crystal & symmetry & functional & result \\
\hline
monoclinic C$_{10}$H$_{6}$N$_{2}$O$_{6}$Re$_{2}$ & P2$_{1}$/m & hybrid DFT (HSE06) & calculated E$_{g}$ (direct) 2.84 eV; calculated fundamental gap including spin–orbit effects 2.76 eV; calculated smallest direct gap including spin–orbit coupling (SOC) 2.77 eV \\
rhombohedral Co1 Ru3 Y2 & R$\bar{3}$m & DFT (r2SCAN) & Y local moment -0.06 μ_B; Co local moment 1.60 μ_B; Ru local moment -0.13 μ_B \\
monoclinic Ce2 Pu1 S6 Y3 & C2/m & DFT (r2SCAN) & magnetization 0.34 T; P(E$_{F}$) 23 % \\
BaMg30FeO32 & P4/mmm & r2SCAN+U & nearest-neighbour bond length d(Fe–O) 1.90 Å; nearest-neighbour bond length d(Mg–O) 1.90 Å; nearest-neighbour bond length d(Ba–O) 2.37 Å \\
rhombohedral Br8 Ca1 Pb3 & R$\bar{3}$m & r2SCAN+rVV10 shifted to the HSE06 gap & static refractive index n(0) 2.10; high-frequency dielectric constant 4.43; refractive index n (λ = 589 nm) 2.20; long-wavelength birefringence 0.058; Δn at 589 nm 0.066; V-number 17 \\
C11H15BF2 & P-1 & r2SCAN with spin–orbit coupling & valence-band spin-splitting energy 0.00 meV; valence-band spin-splitting coefficient α 0.00 eV Å; conduction band spin-splitting energy 0.00 meV; CB spin-splitting coefficient α 0.00 eV Å \\
monoclinic Ba4 Cu11 S2 Te8 & Pm & DFT (r2SCAN) & DOS at the Fermi level (SOC included) 0.19 per eV per atom \\
monoclinic AuPO$_{4}$ (gold(III) phosphate) & C2/c & r2SCAN shifted to the HSE06 gap & photon energy hν at the 1 per micron onset of direct absorption 3.78 eV; calculated onset–gap separation (E$_{onset}$ − E$_{gap}$) 0.22 eV; photon energy hν at the 10 per micron onset of direct absorption 4.19 eV; direct optical absorption coefficient α at λ = 589 nm 0.00 per μm; theoretical maximum power conversion efficiency of a 0.5 μm thick solar cell from direct absorption 0.5 % \\